Simulation summary

DFT (r2SCAN) run on orthorhombic Ba2Au5Al5 (Amm2) finished: real part of the relative permittivity at 633 nm = -1.9, optical dielectric constant (imaginary part, 633 nm) = 21
DFT (r2SCAN) run on orthorhombic IrSn2 (Cmce) finished: real part of the relative permittivity at 633 nm = 4.6, optical dielectric constant (imaginary part, 633 nm) = 13